formula  symmetry  case  method  remark  result
orthorhombic Na₂Se₅Si₂  Cmcm, no. 63  neutral hydrogen interstitial (Hᵢ), 36-atom cell, from the pure elements  DFT (PBE)  doubtful: it includes the strain energy of another functional's geometry  defect formation energy 2.17 eV
half-Heusler LiCdAs  F-43m  (110) surface, 6.7 Å film  PBEsol+D3(BJ)  -  ionization potential 4.35 eV
WSiC2  P3m1  (11-20) surface, 9.3 Å film  DFT (PBEsol)  -  surface energy 2.27 J/m²
monoclinic SSb₄Se₃Te₂  Pm, no. 6  -  PBE+D3(BJ)  -  mean distance from Se to its 3 nearest neighbours 2.815 Å; mean distance from S to its 3 nearest neighbours 2.692 Å